DFT results

With DFT (PBEsol), we obtain for URe₂ (P6₃/mmc) a calculated band gap Eg of 0.00 eV.
With DFT (PBEsol), we obtain for ilmenite LiNbO₃ a calculated band gap Eg of 3.96 eV. As measured, LiNbO3 (trigonal, R3c) has a band gap of 4.0 eV.
Calculations on Mg4Zn2S3Te3 (P3m1) (on the lattice of Cd4Zn2S3Te3) with r2SCANh yield a calculated band gap Eg of 2.37 eV.
With DFT (r2SCAN), we obtain for Al₇As₃Bi₄ (R3m) (at the lattice parameters of Al₇As₃Sb₄) a calculated band gap Eg of 0.18 eV.
Calculations on TaGe2 (Pnma) (+1.5% uniaxial strain along [100], other dimensions held) with HISS yield a calculated band gap Eg of 0.00 eV. As measured, unstrained TaGe2 (C40, P6222) has a band gap of 0 eV (a metal, no gap).
With HISS, we obtain for Li₇Cu (Cmmm) (at the lattice parameters of Ag₇Cu) a calculated band gap Eg of 0.00 eV.
Calculations on Sc₂SeO₅ (Aem2) with HSE06+D3(BJ) yield a calculated band gap Eg of 4.93 eV.
Calculations on ZrPtS₄ (P2/m) (+1% strain along the [001] axis, no transverse cell relaxation) with HSE06+D3 yield a calculated band gap Eg of 1.49 eV.